## antipolar orthorhombic (Pbca) ZrO2 with Mg on 3.12% of the cation sites and compensating vacancies on 1.56% of the O sites, clamped to the polar phase's (111) plane at -1% biaxial strain, in its own lowest orientation, one quasi-random Zr31MgO63 cell
DFT-LDA results
remark: not checked against measurements
ΔE relative to the polar Pca2_1 film: -13.1 meV per formula unit

## gaseous AgMe, name: methylsilver
binary-encounter-Bethe (BEB) theory on Hartree-Fock orbitals with an ωB97M-V threshold results
remark: not checked against measurements; Hartree-Fock's electronic state may differ from DFT's
total electron-impact ionization cross section at 10 eV: 0.347 Å²
total electron-impact ionization cross section at 12 eV: 0.768 Å²
total electron-impact ionization cross section at 15 eV: 1.59 Å²
total electron-impact ionization cross section at 20 eV: 3.45 Å²
total electron-impact ionization cross section at 30 eV: 5.91 Å²
total electron-impact ionization cross section at 50 eV: 7.93 Å²

## quartz (silicon(IV) oxide) (#154), C-on-Si substitution paired with the Cu interstitial, charge 0, spin 1/2, about C2 symmetry, nucleus: Cu with 2 O at 1.78 Å and 1 C at 1.91 Å, part of the defect and with the most spin
PBEsol on HSE06 geometries results
Voronoi atomic spin population ρ: 0.495 electrons

## rutile-structured TiO2 with Ti-site Sn substitution (1 in 8 f.u.), fully strained epitaxial (101) film on MoO2, P1 phase, ideal rutile axes
DFT-LDA results
remark: not checked against measurements; for one orientation of the dopants; the cell is polar, so this may be a frozen ferroelectric's response; undoped rutile TiO2 comes out much too soft; includes local shifts around the defects
ionic polarization calculated from formal charges: 4.5 μC/cm2

## hcp Ru(10-11) with 16.2 nm⁻² of O, randomly deposited and then annealed, mean of 2 samples, cut with its top layer 0.34 Å above the next, 105 Å² surface cell
r2SCAN + Boltzmann transport results
remark: this method missed its lab check
non-specularity 1 − p of electron scattering (0 if specular): 0.865
surface-scattering contribution to the resistivity–thickness product per surface, thick-film limit, averaged over current directions: 7.80 μΩ cm nm
surface-scattering contribution to the resistivity–thickness product per surface, thick-film limit, current along [1-210]: 7.18 μΩ cm nm
surface-scattering contribution to the resistivity–thickness product per surface, thick-film limit, current along [10-1-2]: 8.42 μΩ cm nm

## reduced-density amorphous InGaZnO4 (ρ = 4.75 g cm⁻³), O atom (bonded to 1 In, 1 Ga and 1 Zn at 1.81 to 2.03 Å), melt-quench model no. 1, without defects
r²SCAN results
remark: such values missed their lab check; a learned potential made the glass
nuclear quadrupole coupling constant C_Q of ¹⁷O: 3.69 MHz
electric field gradient asymmetry parameter: 0.77

## gas-phase reaction MoOBr → MoO + Br
a collision-limit estimate on CCSD(T)//PBE0-D3(BJ) with Lindemann falloff results
remark: not checked against measurements
log10 of an upper bound on the rate constant in s⁻¹ at 300 °C, in 100 Pa of N2: -26.9

## surface dissociation step CH3N(CH)CH2CH2N(CH3)CH3* + * → CH3N(C)CH2CH2N(CH3)CH3* + H* on Al/Ni-terminated NiAl(110)
optB88-vdW//rev-vdW-DF2 results
remark: not checked against measurements
ΔE_rxn (species adsorbed separately): 0.05 eV

## Si (elemental silicon) (#227), primary Si recoil, E_PKA = 17.2 eV, one run, T = 0 K, 144 atoms, CN = 4 (Si), initial velocity along [1 -0.62 0.12], 43° off the PKA→bonded neighbor vector, impact parameter b = 1.0 Å to Si 3.7 Å ahead
r2SCAN molecular dynamics results
E_kin of the PKA at 37.35 fs: 2.91 eV
E_kin of the PKA at 55.55 fs: 1.36 eV

## amorphous In-Ga-Zn-O (In:Ga:Zn = 2:3:1), O atom (bonded to 2 In and 1 Ga; to 2 In, 1 Ga and 1 Zn without the defect; 3.23 Å from the defect) at an O vacancy holding one H (charge -1; as H on metal; the missing O was bonded to 2 In, 1 Ga and 1 Zn; nearest metals In at 1.5 Å, In at 1.8 Å, In at 2.6 Å, In at 2.8 Å and Ga at 3.4 Å)
r²SCAN results
remark: such values missed their lab check; a learned potential made the glass; metals trap two of the electrons, and in HSE06 such forms are almost never as stable as charge +1
nuclear quadrupole coupling constant C_Q of ¹⁷O: 4.16 MHz
electric field gradient asymmetry parameter: 0.72

## RuAl (ruthenium monoaluminide) (#221), freestanding 1.05-nm-thick (110)-oriented thin film, thickness: 5 atomic layers, adsorbate: H (ordered, top side only), coverage: 7.9 atoms/nm²
RPBE on rescaled r2SCAN geometries results
remark: not checked against measurements
adsorption energy per H atom relative to ½ H2 (negative = bound, no ZPE): -0.59 eV

## amorphous In-Ga-Zn-O (In:Ga:Zn = 3:2:1), O atom (bonded to 1 In, 2 Ga and 1 Zn; 3.57 Å from the defect) at an O vacancy holding one H (charge -1; as H on metal; the missing O was bonded to 2 In and 2 Ga; nearest metals Ga at 2.0 Å, In at 2.1 Å, In at 2.2 Å, Ga at 2.2 Å and In at 3.5 Å)
HSE06 on r2SCAN geometries results
remark: such values missed their lab check; a learned potential made the glass; metals trap two of the electrons, and in HSE06 such forms are almost never as stable as charge +1
nuclear quadrupole coupling constant C_Q of ¹⁷O: 4.70 MHz

## wurtzite GaN with Yb on 25% of the cation sites, stress-free, one quasi-random Ga36Yb12N48 cell
HSE results
remark: this method missed its lab check; 4f levels left out
computed energy gap (counting any defect levels): 3.12 eV

## O vacancy near the interface of HfO2/SiO2 on the Si(001) substrate, 4.5 Å into the amorphous HfO2 from interface 2, the first interface of SiO2 with HfO2, total charge 0, reaction: the O vacancy + H2 → 2 H on its cations
RPBE + transition-state theory with a kT/h prefactor results
remark: one path at one site in one model; not checked against measurements
lg(kf/s⁻¹), ZPE-corrected, at 125 °C: 9.6
lg(kf/s⁻¹), ZPE-corrected, at 400 °C: 11.2
log10 k_−1 (k_−1 in s⁻¹, reverse step, ZPE-corrected) at 125 °C: -7.7
log10 k_−1 (k_−1 in s⁻¹, reverse step, ZPE-corrected) at 400 °C: 1.0

## amorphous In-Ga-Zn-O (In:Ga:Zn = 1:4:1), O atom (bonded to 3 Ga at 1.84 to 1.98 Å), melt-quench model no. 1, without defects
LAK on r2SCAN geometries results
remark: such values missed their lab check; a learned potential made the glass
nuclear quadrupole coupling constant C_Q of ¹⁷O: 5.73 MHz

## 4H-carborundum, As-on-Si substitution, most favourable atomic arrangement for each defect charge
DD-r2SCAN results
remark: not checked against measurements
lowest eigenvalue of the elastic dipole tensor in charge state +1, with the Fermi level at the VBM (positive for lattice expansion): 0.1 eV
middle of the three eigenvalues of the elastic dipole P, charge state q = +1, Fermi level pinned at the VBM, P > 0 for expansion: 4.1 eV
highest elastic dipole principal value for the defect with charge +1, Fermi level at the top of the valence band (expansion positive): 4.1 eV

## SrTiO3 (strontium titanium trioxide) (#221), cubic perovskite structure, in tension along [111], other stresses relaxed
GGA-PBEsol results
remark: the same calculation in r2SCAN missed its lab check; in r2SCAN the structure is unstable, or nearly so, even before it's strained; another distortion may set in much earlier; earlier instabilities weren't tested
ideal strength in tension (first peak of the true stress vs. strain curve): 57.9 GPa

## adlayer of dmap on Ni/Si-terminated NiSi(111), 1.16 nm² cell, dmap: 1-dimethylamino-2-propoxide
RPBE//rev-vdW-DF2 results
remark: not checked against measurements
adlayer formation energy per adsorbate at 0.9 nm⁻², from CH4(g), H2O(g), NH3(g) and H2(g): 4.93 eV
adlayer formation energy per adsorbate at 1.7 nm⁻², from CH4(g), H2O(g), NH3(g) and H2(g): 5.10 eV
adlayer formation energy per adsorbate at 2.6 nm⁻², from CH4(g), H2O(g), NH3(g) and H2(g): 5.36 eV
adlayer formation energy per adsorbate at 3.5 nm⁻², from CH4(g), H2O(g), NH3(g) and H2(g): 5.60 eV
adlayer formation energy per adsorbate at 4.3 nm⁻², from CH4(g), H2O(g), NH3(g) and H2(g): 6.16 eV

## reactant complex of the gas-phase reaction Mo(N(CH3)2)4 + HOSiH2OSiH2OH → Mo(OSiH2OSiH2OH)(N(CH3)2)3 + HN(CH3)2, singlet; second reactant: a molecular model of a pair of neighbouring silanols; surface modeled: silica
PBE0-D3(BJ)//ωB97X-D3(BJ) results
remark: not checked against measurements
enthalpy minus the summed enthalpies of the isolated reactants, all at 298 K: -65.1 kJ mol⁻¹

## CH2NH2* → CH2NH* + H* on Ni(111)
rev-vdW-DF2 results
remark: not checked against measurements
ΔE_rxn (species adsorbed separately): 0.00 eV

## beta-molybdenum monoboride (#63), at the r2SCAN equilibrium geometry, lattice constants ordered c < a < b
GGA-PBEsol results
ballistic conductance per unit area across the (001) plane: 1.24 ×10¹⁵ S/m²
ballistic conductance per unit area across the (100) plane: 0.932 ×10¹⁵ S/m²
ballistic conductance per unit area across the (010) plane: 0.996 ×10¹⁵ S/m²
ballistic conductance per unit area across the (110) plane: 0.950 ×10¹⁵ S/m²
ballistic conductance per unit area across the (101) plane: 1.06 ×10¹⁵ S/m²
ballistic conductance per unit area across the (011) plane: 1.20 ×10¹⁵ S/m²

## AlN(0001), with NH2 on three in four of the top Al atoms and NH3 on the rest, reaction N-H* + Ru(EtCp)(dmpd) → N-Ru(EtCp)* + Hdmpd (Ru(EtCp)(dmpd) = (2,4-dimethylpentadienyl)(ethylcyclopentadienyl)ruthenium), 1.00 nm² cell
rev-vdW-DF2//r2SCAN+rVV10 results
remark: r2SCAN+rVV10 missed its lab check on barriers; a higher saddle may lie on the way; crowded by its periodic images; the polar slab has an unscreened field
energy barrier with respect to the adsorbed state: 2.64 eV
TS energy relative to separated reactants: 1.95 eV

## CoSi2 (cobalt disilicide) (#225), free-standing [100] NW (diameter 1.64 nm), wire stoichiometry Co30Si60, 90 atoms in the 1D unit cell
PBEsol on rescaled r2SCAN geometries results
remark: not checked against measurements; partly reconstructed from the ideal cut
energy per atom relative to the bulk crystal at 0 K: 0.425 eV atom⁻¹
excess energy normalized by the nominal surface area at 0 K: 2.24 J/m2

## free pair of neutral yttrium and lanthanum atoms, pair energy minus the sum of the isolated-atom energies, lowest state found
scalar-relativistic ωB97M-V results
remark: not checked against measurements
interatomic potential at 0.35 Å: 8413.0 eV
interatomic potential at 0.4 Å: 5767.5 eV
interatomic potential at 0.45 Å: 4135.8 eV
interatomic potential at 0.5 Å: 3065.5 eV
interatomic potential at 0.6 Å: 1759.4 eV
interatomic potential at 0.7 Å: 1025.6 eV